With transition-state theory with Eckart tunneling on PW6B95-D3(BJ)//ωB97X-D3(BJ), we obtain for AlH(CH₃)₂ + BCl₃ → AlH(CH₃)Cl + BCl₂CH₃ (gas-phase ligand exchange) (remark: not checked against measurements; overstated, as the saddle lies below the reactants) a log10 of the rate constant in cm³ molecule⁻¹ s⁻¹ (100 °C, high-pressure limit) of -15.6, a log10 of the rate constant in cm³ molecule⁻¹ s⁻¹ (200 °C, high-pressure limit) of -15.4, a log10 of the rate constant in cm³ molecule⁻¹ s⁻¹ (300 °C, high-pressure limit) of -15.2 and a log10 of the rate constant in cm³ molecule⁻¹ s⁻¹ (400 °C, high-pressure limit) of -15.0.
Calculations on the reaction O-H* + HfCp(NMe2)3 → O-Hf(C5H5)(NMe2)2* + HNMe2 (HfCp(NMe2)3 = (cyclopentadienyl)tris(dimethylamido)hafnium) at a full inhibitor layer of HCOOH (bound by HCOOH + OH* → CHO2* + H2O; 6.7 per nm²), less one molecule per cell, on amorphous HfO₂ with 6.7 OH per 100 Å² of surface (surface cell area 1.19 nm²) with optB88-vdW//r2SCAN+rVV10 (remark: not checked against measurements; a surface atom is drawn up, over an unknown barrier; one patch of a glass that a learned potential made; other bonds change too) yield a reaction energy (from the separated reactants to the adsorbed products) of -1.10 eV and a reaction energy (from the separated reactants to the separated products) of -0.68 eV.
With LC-ωPBE-D3(BJ)/SMD//B3LYP-D4, we obtain for the aqueous cleavage of the Y-O bond of YF2(H2O)-OY(OH)2(H2O) (a cluster model of Y2O3) by F⁻ (3 further explicit waters, etchant at 1 mol/L, a path on which the metal first binds the new group) (remark: this method missed its lab check; includes the metal's uptake of water; the metal may hold too few waters; forms with a further bridge, which can be much lower, were left out) a Gibbs energy of the reactant complex relative to the separated reactants (25 °C) of -55.3 kJ/mol, a Gibbs energy of the first transition state relative to the separated reactants (Y-F forms, 25 °C) of -29.8 kJ/mol, a Gibbs energy of the first intermediate relative to the separated reactants (with the bond whole and a new group other than water on the metal, 25 °C) of -70.9 kJ/mol, a Gibbs energy of the second transition state relative to the separated reactants (2 H transfers, 25 °C) of -33.0 kJ/mol, a Gibbs energy of the second intermediate relative to the separated reactants (with the bond whole and a new group other than water on the metal, 25 °C) of -34.5 kJ/mol and a Gibbs energy of the third transition state relative to the separated reactants (Y-O breaks, 25 °C) of -27.4 kJ/mol.
With r2SCAN, we obtain for a free-standing [0001] nanowire (d = 1.18 nm) of MoP [#187] (24-atom Mo₁₂P₁₂ repeat unit) (remark: not checked against measurements) an excess energy over the bulk crystal (0 K) of 0.729 eV/atom and an excess energy per nominal surface area (0 K) of 2.38 J/m².